First-principles data

Q: What does ωB97M-V//ωB97X-D3(BJ) give for the gas-phase dissociation SiBr(OMe)3⁺ → SiBr(OMe)2 + OCH3⁺ (rearranged) (remark: not checked against measurements)?
A: The dissociation energy at 0 K is 2.55 eV.

Q: What does ωB97M-V//ωB97X-D3(BJ) give for the gas-phase dissociation Se(NEtMe)(OH)⁺ → Se(OH)⁺ + NEtMe (remark: not checked against measurements; the ion is at best metastable)?
A: The dissociation energy at 0 K is 3.64 eV.

Q: What does ωB97M-V//ωB97X-D3(BJ) give for the gas-phase dissociation HCO⁺ → CO⁺ + H (remark: not checked against measurements)?
A: The dissociation energy at 0 K is 6.64 eV.

Task: estimate the ωB97M-V//ωB97X-D3(BJ) result for the unimolecular decomposition SiHFClI⁻ → F + SiHClI⁻ in vacuum (remark: not checked against measurements).
Answer: dissociation energy at 0 K 4.58 eV

Q: What does ωB97M-V//ωB97X-D3(BJ) give for the gas-phase dissociation RuCpEt(CO)2⁺ → RuEt(CO)2 + Cp⁺ (remark: not checked against measurements)?
A: The dissociation energy at 0 K is 4.46 eV.

Q: What does ωB97M-V//ωB97X-D3(BJ) give for SnI₄⁺ → I⁺ + SnI₃ in the gas phase (remark: not checked against measurements)?
A: The dissociation energy at 0 K is 3.34 eV.

Q: What does ωB97M-V//ωB97X-D3(BJ) give for the gas-phase dissociation AgCl(CNMe)⁺ → AgCl + CNMe⁺ (CNMe: methyl isocyanide) (remark: not checked against measurements)?
A: The dissociation energy at 0 K is 3.88 eV.

Task: estimate the ωB97M-V//ωB97X-D3(BJ) result for the gas-phase dissociation B(CH2Ph)Cl2⁺ → B(CH2Ph)Cl + Cl⁺ (remark: not checked against measurements).
Answer: dissociation energy at 0 K 9.66 eV

Task: estimate the ωB97M-V//ωB97X-D3(BJ) result for the fragmentation of gas-phase SeCl(SH)⁺ to SH⁺ and neutral SeCl (remark: not checked against measurements).
Answer: dissociation energy at 0 K 3.80 eV

Task: estimate the ωB97M-V//ωB97X-D3(BJ) result for NH₂CHCH₂NH₂⁺ formation from gaseous H₂NCH₂CH₂NH₂⁺ by neutral loss of H (parent molecule: ethylenediamine) (remark: not checked against measurements).
Answer: dissociation energy at 0 K 1.16 eV

Task: estimate the ωB97M-V//ωB97X-D3(BJ) result for the gas-phase dissociation SnH3(OiPr)⁻ → SnH2(OiPr) + H⁻ (remark: not checked against measurements).
Answer: dissociation energy at 0 K 2.37 eV

Q: What does ωB97M-V//ωB97X-D3(BJ) give for the unimolecular decomposition HfHCl₃⁻ → Cl + HfHCl₂⁻ in vacuum (remark: not checked against measurements)?
A: The dissociation energy at 0 K is 5.36 eV.

Q: What does ωB97M-V//ωB97X-D3(BJ) give for the dissociation of rearranged CBrI₃⁺ into CBrI₂ and I⁺ in the gas phase (remark: not checked against measurements)?
A: The dissociation energy at 0 K is 2.82 eV.

Q: What does ωB97M-V//ωB97X-D3(BJ) give for the dissociation of gaseous Ru(CO)₄(PF₃)⁻ into Ru(CO)₃(PF₃)⁻ and CO (remark: not checked against measurements)?
A: The dissociation energy at 0 K is 0.12 eV.

Task: estimate the ωB97M-V//ωB97X-D3(BJ) result for the gas-phase dissociation ZnEt(NHtBu)⁺ → ZnEt + NHtBu⁺ (rearranged) (remark: not checked against measurements).
Answer: dissociation energy at 0 K 0.65 eV

Q: What does ωB97M-V//ωB97X-D3(BJ) give for the gas-phase dissociation TiMeF3⁻ → TiMeF2⁻ + F (remark: not checked against measurements; a ground state's spin is unsure)?
A: The dissociation energy at 0 K is 6.43 eV.